DFT results

Q: What does DFT (r2SCAN) give for triclinic TaNb2Si5Ge (No. 1)?
A: The aggregate shear-wave velocity VS is 4.500 km/s and the Debye temperature (elastic) is 601.7 K.

Q: What does TM give for a (100)-oriented monoclinic Hf2Zr2Nb3N7 surface (No. 12) (9.9 Å film)?
A: The workfunction is 3.15 eV.

Q: What does hybrid DFT (HSE06) give for the (10-10) surface of TiCu2 (P63/mmc) (12.5 Å film)?
A: The magnetic moment is 0.65 μB/atom.

Task: estimate the hybrid DFT (HSE06) result for orthorhombic ordered Pb2MgGeSe0.5S3.5 (No. 42).
Answer: density ρ 5.972 g/cm³, mean nearest-neighbour (NN) spacing 2.707 Å, unit cell dimension a 7.886 Å, unit-cell edge length b 11.47 Å, c-axis lattice parameter 16.30 Å and mean interatomic distance between sulfur and its 6 nearest neighbouring atoms 2.851 Å